Simulation summary

Formula; System; Method; Remark; Result
scission of surface-bound Zn(C2H5)2 into surface-bound Zn(C2H5) and C2H5 on Mo(110) predosed with I to 5.3 atoms/nm²; slab area 1.12 × 10⁻¹⁴ cm² per cell; harmonic transition-state theory on rev-vdW-DF2; "this method missed its lab check on clean surfaces' barriers; may be too fast, as any rise to the separated fragments isn't counted"; "log10(k_1/s⁻¹), forward step, T = 200 °C 11.5; log10(k_1/s⁻¹), forward step, T = 300 °C 11.6; log10(k_1/s⁻¹), forward step, T = 400 °C 11.8; log10 of the reactive sticking coefficient at 300 °C, neglecting site blocking by the layer 0.0"
Rh(hfac)(CO)2* → Rh(hfac)(CO)* + CO* step on a rhodium(111) surface precovered with 10.2 silicon atoms per nm²; 1.57 nm² cell, hfac: hexafluoroacetylacetonate; harmonic transition-state theory on RPBE//rev-vdW-DF2; "the surface itself rearranges; the barrier may be too high, as the path starts above the reactants' lowest state; may be too fast, as any rise to the separated fragments isn't counted"; "log10(k_1/s⁻¹), forward step, T = 200 °C 6.6; log10(k_1/s⁻¹), forward step, T = 300 °C 8.0; log10(k_1/s⁻¹), forward step, T = 400 °C 9.0"